First-principles data

ZrZnGa2 (P4/mmm), at 1.5 GPa; r2SCAN+SOC; density of states N(E) averaged over approximately E_F ± 0.2 eV: 0.218 states/eV per atom; average v_F: 9.853 10⁵ m/s
Ti6SeO5 (P-62m, No. 189), under biaxial strain of -2% in the (10-10) plane; r²SCAN; V/N: 10.6 Å3/atom